Calculated properties

Formula & Symmetry & measured & Theory & Shear modulus of elasticity [GPa] & Young's modulus (Y) [GPa] \\
\hline
Au$_2$HgIn & #59 & - & r2SCAN+rVV10 & 16 & 44 \\
CoTiN & #129 & - & r²SCAN & 138 & 349 \\
chabazite-type aluminum phosphate & - & AlPO4 (berlinite, P3121): shear modulus 33 GPa (single crystal, 298 K, isotropic average) & r²SCAN & 12 & 32 \\
ZrNiPt & #62 & - & r²SCAN & 39 & 109 \\
gadolinium ditelluride & #129 & - & r²SCAN & 26 & 67 \\
La$_2$FeVO$_6$ & #2 & - & r2SCAN+U & 56 & 150 \\
Sr2Mn(CO3)F5 & P21/c & - & r2SCAN+U & 24 & 63 \\
MgNi6Ga & P4/mmm & - & GGA-PBEsol & 81 & 210 \\
TlPbOI & #12 & - & r2SCAN+rVV10 & 11 & 29 \\
NiCr2O4 & Imma & - & r2SCAN+U & 63 & 171 \\
Ho$_2$Ir$_6$B & #225 & - & r²SCAN & 126 & 324 \\
Th2ScP2ON & R3m & - & r²SCAN & 73 & 184 \\
PbSnMoO6 & P3 & - & r²SCAN & 33 & 84 \\
RhPtZn2 & Fm-3m & - & r²SCAN & 79 & 210 \\
Fe$_3$Zn$_3$C & #57 & - & GGA-PBEsol & 76 & 198 \\
ScFeAl$_2$ & #63 & - & r²SCAN & 49 & 127 \\